First-principles data

tungsten trisulfide (WS$_{3}$) (Pm-3m, cubic) | r2SCAN (remark: doubtful: it includes the strain energy of another functional's geometry) | energy relative to the P6/mmm structure: 48.13 meV/atom